According to RPBE//rev-vdW-DF2, the reaction Mo((CH3)3CN)2Cl2* → Mo((CH3)3CN)2Cl* + Cl* on Mo(110) precovered with 3.4 C2H5 per nm² (supercell area of 1.75 nm²) (remark: the saddle has no imaginary mode on a rigid slab; the clean surface's value is doubtful) has an energy of the transition state less that on the clean surface, both relative to the gas of 1.71 eV.